DFT results

r²SCAN+rVV10 predicts that NiSb₄Te₇ (space group P3̄m1) (pressurized to 2 GPa) has a lattice parameter a of 4.118 Å, a lattice constant c of 23.18 Å, a density ρ of 7.019 g/cm3, an average nearest-neighbor distance ⟨dNN⟩ of 2.914 Å, a shortest bond length from Te to its first coordination sphere of 2.704 Å and a distance from Te to its farthest first-shell neighbor of 3.119 Å. SevenNet-l3i5 (machine-learned potential) gives TaCrIr₆ (space group P4/mmm) a V/N of 14.5 Å3/atom.